Computed values

| crystal | space group | system | functional | remark | substitution energy [eV] |
|---|---|---|---|---|---|
| orthorhombic magnesium germanium nitride | Pna2$_1$ | substitutional Mn on the Ge site, 1 in 8 | rSCAN | doubtful: it includes the strain energy of another functional's geometry | 1.06 |
| rhombohedral Ba₂LaRuO₆ | R3̄, No. 148 | Ge dopant on a Ru site, 1 of 4 replaced | MACE-MPA-0 (machine-learned potential) | not the ground state | -1.61 |